First-principles data

Ge-Ge cleavage step of SiGe etching by aqueous HF (modeled with the Ge(GeH3)(SiH3)(OH)-GeH3 cluster), 3 further explicit waters, etchant at 1 mol/L, direct path with no adduct; ωB97M-V/SMD//B3LYP-D4 (remark: this method missed its lab check; ωB97M-V's barriers for Ge and SiGe are far above those from measured etch rates); gas-phase electronic contribution to the activation free energy at 25 °C 113.8 kJ mol⁻¹; solvation part of ΔG_act (continuum model, T = 25 °C) -24.0 kJ mol⁻¹; ΔZPVE term in ΔG‡ (25 °C) -8.0 kJ mol⁻¹; ΔH‡_thermal (25 °C, excl. ZPE) 1.4 kJ mol⁻¹; entropy correction (-TΔS) to the Gibbs activation energy at 25 °C 48.4 kJ mol⁻¹